Calculated properties

PBEsol run on HfSiO4 (F-43m), -3.6% uniaxial strain along [111], other dimensions held finished: softest optical mode frequency at q = 0 (negative if unstable) = -109.1 1/cm, average ε∞ = 2.241; vs expt.: unstrained HfSiO4 (phase not stated): electronic permittivity 3.8
HSE06@PBE run on Ge1 O4 Zr1 (I-4m2, tetragonal) finished: calculated VBM–CBM gap = 4.66 eV
PBE run on Sr2HfPbO6 (P4/mmm) finished: calculated VBM–CBM gap = 0.74 eV
SCAN run on I1 La2 Ni2 (P-6m2, hexagonal), -2.25% biaxial strain in the (11-20) plane, other dimensions held finished: DOS within ~0.2 eV of EF = 0.889 states/eV per atom